Calculated properties

Q: What does r2SCAN+U give for henmilite (Ca₂Cu[B(OH)₄]₂(OH)₄) (P1̄, triclinic)?
A: The computed band-gap energy is 2.69 eV.

Task: estimate the hybrid DFT (HSE06) result for Ga4Al2Sn (P-1).
Answer: computed band-gap energy 0.00 eV

Q: What does DFT (r2SCAN) give for Be2Am2SiO7 (P-421m)?
A: The computed band-gap energy is 0.65 eV.

Q: What does DFT (r2SCAN) give for La₂PtZn₃Ge₄ (P4̄m2, tetragonal)?
A: The computed band-gap energy is 0.00 eV.

Task: estimate the hybrid DFT (HSE06) result for MgPt2O6 (P-31m).
Answer: computed band-gap energy 0.00 eV

Task: estimate the r2SCAN+U result for Ag₅Mn₂Cl₁₂ (C2/m, monoclinic).
Answer: computed band-gap energy 0.00 eV

Task: estimate the DFT (r2SCAN) result for Sc₂ZrSi₂ (P4/mbm, tetragonal).
Answer: computed band-gap energy 0.00 eV

Task: estimate the hybrid DFT (HSE06) result for PbMnCl₆ (R3̄m, rhombohedral).
Answer: computed band-gap energy 1.97 eV

Q: What does hybrid DFT (HSE06) give for PbBAsO₅ (P3₁, trigonal)?
A: The computed band-gap energy is 5.27 eV.

Q: What does hybrid DFT (HSE06) give for Li₄Mn₃Fe₃Sb₂O₁₆ (P1, triclinic)?
A: The computed band-gap energy is 2.42 eV.

Task: estimate the hybrid DFT (HSE06) result for LiSm₂MnS₅ (Cmc2₁, orthorhombic) (remark: 4f levels left out).
Answer: computed band-gap energy 1.04 eV

Q: What does hybrid DFT (HSE06) give for NaSn₂VBr₈ (P2/m, monoclinic)?
A: The computed band-gap energy is 1.65 eV.

Q: What does DFT (r2SCAN) give for X1-neodymium oxyorthosilicate (remark: 4f levels left out)?
A: The computed band-gap energy is 5.32 eV.

Task: estimate the hybrid DFT (HSE06) result for K₂PdTe₂ (Immm, orthorhombic).
Answer: computed band-gap energy 0.90 eV

Task: estimate the hybrid DFT (HSE06) result for HgBeTe2 (Pmc21).
Answer: computed band-gap energy 1.37 eV

Task: estimate the GW (G₀W₀@r2SCAN) result for Zn₃TeSe₂ (Cc, monoclinic).
Answer: computed band-gap energy 2.55 eV

Q: What does hybrid DFT (HSE06) give for La₆BiSb₂As₃ (C2/m, monoclinic)?
A: The computed band-gap energy is 0.00 eV.

Q: What does hybrid DFT (HSE06) give for PaTi4S8 (R-3m)?
A: The computed band-gap energy is 0.00 eV.

Q: What does hybrid DFT (HSE06) give for Cs₂Rb₃F₆ (C2/m, monoclinic)?
A: The computed band-gap energy is 0.00 eV.

Q: What does DFT (r2SCAN) give for MgRhIr2 (Imm2)?
A: The computed band-gap energy is 0.00 eV.

Q: What does DFT (r2SCAN) give for Ba2Ir3Al9 (Cmcm)?
A: The computed band-gap energy is 0.00 eV.

Task: estimate the DFT (r2SCAN) result for Mg₄NiBi (Immm, orthorhombic).
Answer: computed band-gap energy 0.00 eV

Task: estimate the hybrid DFT (HSE06) result for Ba₂VN₃ (Cmcm, orthorhombic).
Answer: computed band-gap energy 1.80 eV

Task: estimate the hybrid DFT (HSE06) result for EuSnS₂ (P2₁/c, monoclinic).
Answer: computed band-gap energy 1.40 eV